Simulation summary

Task: estimate the DFT-r2SCAN result for Zr impurity in the Σ5 (001) twist GB of fcc Cu (substitutional at the most compressed Cu site, one solute per 0.64 nm²) (remark: this method missed its lab check).
Answer: energy of the segregated solute minus that of the solute on a substitutional site in bulk Cu -0.86 eV